First-principles data

According to r2SCAN + spin-orbit coupling, LiVO2Cl2 [P2_1, #4] has a spin splitting of the valence band of 5 meV and a conduction band spin-splitting energy of 0.00 meV.
According to r2SCAN+rVV10, KAlGeSe3 [P2_1/m, #11] has a mean Bader atomic volume of potassium of 21.7 Å³, a mean Bader atomic volume of aluminum of 5.7 Å³, a mean Bader atomic volume of germanium of 18.1 Å³ and a mean Bader atomic volume of selenium of 34.3 Å³.
According to r2SCAN, Ti6SnBi [Pm-3, #200] has a mean Bader atomic volume of titanium of 14.9 Å³, a mean Bader atomic volume of tin of 28.9 Å³ and a mean Bader atomic volume of bismuth of 30.1 Å³.
At the r2SCAN level, Pd5Sb [C2/m] (remark: metallic, and in good metals electrons carry most of the heat) shows a B/G ratio of 4.12, a vl of 4.45 km/s, a transverse elastic wave velocity vt of 1.90 km/s, a mean sound velocity vm of 2.15 km/s, a ΘD of 256 K and a κL,min of 0.73 W/mK.
According to r2SCAN, SrMgGa2Si [Imm2, #44] has a formation energy of -0.39 eV per atom.
At the r2SCAN level, Mg3ZrCd4 [P4/mmm, #123] shows a ρ × λ (worst axis) of 22.0 ×10⁻¹⁶ Ω m².
According to r2SCAN, LaTeO4F [C2/m, #12] has a m* of holes at 8° from the normal to (001) of 4.0 mₑ, a mh* (8° from a) of 11 mₑ and a hole effective mass along b of 42 mₑ.
At the r2SCAN level, FrIrTeO6 [Imma, #74] shows a main component Vzz of the EFG tensor at Fr of -5.07 ×10²¹ V/m², a francium electric field gradient (EFG) asymmetry parameter of 0.82, a main component Vzz of the EFG tensor at Te of 11.9 ×10²¹ V/m² and a tellurium electric field gradient (EFG) asymmetry parameter of 0.63.